Simulation summary

[optPBE-vdW] Ta6Co7 (R-3m): N(E) within ~0.4 eV of EF = 1.178 states/eV per atom
[DFT (PBEsol)] PtCu2Al intermetallic (I-4m2), Si-on-Al substitution (Si_Al), 1 in 8: N(E) within ~0.4 eV of EF = 0.343 states/eV per atom
[hybrid DFT (HSE06)] GeNi3PdSi3 (R3), Zn-on-Pd substitution (Zn_Pd), 1 in 4: N(E) within ~0.4 eV of EF = 0.300 states/eV per atom
[hybrid DFT (HSE06)] PdCu2Sn2 intermetallic (P-6m2), Li-on-Pd substitution (Li_Pd), 1 in 6: N(E) within ~0.4 eV of EF = 0.265 states/eV per atom
[DFT (PBEsol)] Ti5Pt3 (Cmmm): N(E) within ~0.4 eV of EF = 1.271 states/eV per atom
[vdW-DF] Sc5Co2Ag intermetallic (Fmmm), neutral Ag vacancy (V_Ag), 32-atom cell: N(E) within ~0.4 eV of EF = 1.066 states/eV per atom
[TM] In5Se6 (indium selenide) (C2/m), Cd-on-In substitution (Cd_In) (site 2 of 3), 1 in 15: N(E) within ~0.4 eV of EF = 0.237 states/eV per atom
[DFT (r2SCAN)] MgAuIn intermetallic (P-62m), neutral antisite Mg on the Au sublattice (Mg_Au) (next to 3 In and 6 Mg), 27-atom cell: N(E) within ~0.4 eV of EF = 0.300 states/eV per atom
[DFT-LDA] MgSn3 (I4/mmm): N(E) within ~0.4 eV of EF = 0.482 states/eV per atom
[r2SCAN+SOC] Sc3NiGa2Al3 intermetallic (P31m), Cd-on-Ga substitution (Cd_Ga), 1 in 6: N(E) within ~0.4 eV of EF = 0.328 states/eV per atom
[r2SCAN+D3(BJ)-ATM] CaLa3Ti4O12 (calcium lanthanum titanium oxide) (Pm), S-on-O substitution (S_O) (site 7 of 8), 1 in 24: N(E) within ~0.4 eV of EF = 0.389 states/eV per atom
[HISS] NbPtSi (niobium platinum silicide) (Pnma), Zn-on-Pt substitution (Zn_Pt), 1 in 8: N(E) within ~0.4 eV of EF = 0.339 states/eV per atom
[SOGGA11] Au12Ag3Cu (P4/mmm), neutral Au vacancy (site 4 of 5), 32-atom cell: N(E) within ~0.4 eV of EF = 0.302 states/eV per atom
[HISS] Y3PdAg2 intermetallic (P-3m1), Li-on-Pd substitution (Li_Pd), 1 in 6: N(E) within ~0.4 eV of EF = 0.549 states/eV per atom
[DFT (r2SCAN)] Fe3Al5 intermetallic (P4/mmm), neutral Fe vacancy (V_Fe) (site 1 of 2), 32-atom cell (remark: doubtful): N(E) within ~0.4 eV of EF = 0.675 states/eV per atom, spin polarization around the Fermi energy = -4.68 %, total spin magnetic moment of the cell = 0.860 μB, maximum local spin moment = 0.948 μB
[rev-vdW-DF2] TaRhCu4 intermetallic (F-43m): N(E) within ~0.4 eV of EF = 0.388 states/eV per atom
[DFT-LDA] Y6In2O (yttrium indium oxide) (Fm-3m): N(E) within ~0.4 eV of EF = 0.884 states/eV per atom
[MVS] CSi5Sn2 (Pm), neutral antisite Sn on the Si sublattice (Sn_Si) (site 4 of 5), 32-atom cell: N(E) within ~0.4 eV of EF = 0.191 states/eV per atom
[DFT (PBEsol)] Co4Ni3Ag intermetallic (P2/m): N(E) within ~0.4 eV of EF = 1.137 states/eV per atom, spin polarization around the Fermi energy = -70.10 %, maximum local spin moment = 1.760 μB
[hybrid DFT (HSE06)] ScPd5S (P4/mmm): N(E) within ~0.4 eV of EF = 0.312 states/eV per atom
[v2-sregTM] Ni3Cu3Sn2 intermetallic (Pmmm): N(E) within ~0.4 eV of EF = 0.508 states/eV per atom
[rVV10] ZrWMo2S8 (zirconium tungsten molybdenum sulfide) (P3m1), La-on-Zr substitution (La_Zr), 1 in 4: N(E) within ~0.4 eV of EF = 0.129 states/eV per atom
[DFT (PBEsol)] scandium monotelluride (P6_3/mmc), Cd-on-Sc substitution (Cd_Sc), 1 in 16: N(E) within ~0.4 eV of EF = 0.638 states/eV per atom
[DFT (r2SCAN)] V7Mo intermetallic (R-3m), Ti-on-Mo substitution (Ti_Mo), 1 in 4: N(E) within ~0.4 eV of EF = 1.465 states/eV per atom